trigonal CsGaPH (P3m1) | rMS-RPBEl | energy of formation: -0.3 eV/atom
BaLaZn2Si2 (P-3m1) | MS1 (remark: doubtful: it includes the strain energy of another functional's geometry) | energy of formation: -0.5 eV/atom
TaWMoC3 (R3) | HSE06 | energy of formation: -0.2 eV/atom
Mg2YIr2 (I4/mmm) | MACE-MPA-0 (machine-learned potential) | energy of formation: -0.4 eV/atom
Zn2Al3 (R-3m) | PBEsol | energy of formation: 0.0 eV/atom
trigonal InGa₃N₃As (P3m1) | SevenNet-l3i5 (machine-learned potential) | energy of formation: -0.1 eV/atom
tetragonal RuIn₃ (P4₂/mnm) | r²SCAN+D3(BJ)-ATM | energy of formation: -0.2 eV/atom
orthorhombic PbPtS₂Se₂ (Imm2) | PET-OMat-S (machine-learned potential) | energy of formation: -0.2 eV/atom
rhombohedral Mg₂NBr (R3m) | PBEsol | energy of formation: -1.1 eV/atom
orthorhombic K₂TiRuO₆ (Amm2) | revTPSS (remark: doubtful: it includes the strain energy of another functional's geometry) | energy of formation: -1.7 eV/atom
cubic Ba₂ZrNbO₆ (Fm3̄m) | optB88-vdW | energy of formation: -3.4 eV/atom
tetragonal MgZrZn₂ (P4/mmm) | r²SCAN+SOC | energy of formation: -0.2 eV/atom